Calculated properties

crystal  symmetry  case  theory  remark  result
WNb4  No. 12  -  hybrid DFT (HSE06)  -  density of electronic states g(E) within roughly 0.2 eV on either side of the Fermi level 0.941 states/eV per atom
FeGaPb  F-43m  -  LDA (VWN)  not the ground state  density of electronic states g(E) within roughly 0.2 eV on either side of the Fermi level 1.473 states/eV per atom; Fermi-surface average of vF 2.683 10⁵ m/s; spin polarisation near the Fermi level -70.06 %; maximum site-projected spin moment 1.891 μ_B
Ti5Si  No. 65  -  GAM  -  density of electronic states g(E) within roughly 0.2 eV on either side of the Fermi level 1.446 states/eV per atom
ordered Sn0.5Ge0.5  No. 166  (0001) biaxial strain, ε∥ = +2%, ε⊥ = 0  DFT (LDA)  -  density of electronic states g(E) within roughly 0.2 eV on either side of the Fermi level 0.195 states/eV per atom; Fermi-surface average of vF 5.118 10⁵ m/s
WC-type MoP  -  shear strain of +1.5% between the [11-20] and [1-100] directions  DFT (r2SCAN)  -  density of electronic states g(E) within roughly 0.2 eV on either side of the Fermi level 0.377 states/eV per atom; Fermi-surface average of vF 6.333 10⁵ m/s; Drude ħω_p (rms average over x, y and z) 5.486 eV; orientation-averaged ρλ product 11.45 10⁻¹⁶ Ω m²; E_strain 1.214 meV per atom; shear stress τ 1.787 GPa
Ti2Si  No. 129  -  DFT (PBEsol)  -  density of electronic states g(E) within roughly 0.2 eV on either side of the Fermi level 0.873 states/eV per atom; Drude ħω_p (rms average over x, y and z) 3.560 eV; ħω_p,ab 3.832 eV; Drude plasma energy ħω_p along the c axis 2.939 eV; orientation-averaged ρλ product 12.77 10⁻¹⁶ Ω m²; ρλ perpendicular to the c-axis 11.42 10⁻¹⁶ Ω m²
La4Cu3Zn  No. 123  at a pressure of 8 GPa  DFT (r2SCAN)  -  density of electronic states g(E) within roughly 0.2 eV on either side of the Fermi level 0.893 states/eV per atom
NiTe  No. 63  -  DFT (LDA)  -  density of electronic states g(E) within roughly 0.2 eV on either side of the Fermi level 0.558 states/eV per atom; Fermi-surface average of vF 4.516 10⁵ m/s
TiTa4Mo  No. 12  uniaxial strain ε = +0.75% along [100]  hybrid DFT (HSE06)  -  density of electronic states g(E) within roughly 0.2 eV on either side of the Fermi level 0.917 states/eV per atom; E_strain 0.594 meV per atom; uniaxial stress (tension positive) 1.468 GPa
YZrLi2  Fm-3m  -  AM05  -  density of electronic states g(E) within roughly 0.2 eV on either side of the Fermi level 1.390 states/eV per atom; Fermi-surface average of vF 2.271 10⁵ m/s
ordered ZrIn0.5Al0.5  No. 123  -0.5% equibiaxial strain in (100)  hybrid DFT (HSE06)  -  density of electronic states g(E) within roughly 0.2 eV on either side of the Fermi level 0.507 states/eV per atom; Fermi-surface average of vF 5.169 10⁵ m/s; E_strain 0.779 meV per atom; average in-plane stress (σxx + σyy)/2 (tensile > 0) -1.070 GPa
Ba2MgCd3Ge4  No. 21  -1% equibiaxial strain in (001)  DFT (r2SCAN)  doubtful  density of electronic states g(E) within roughly 0.2 eV on either side of the Fermi level 0.248 states/eV per atom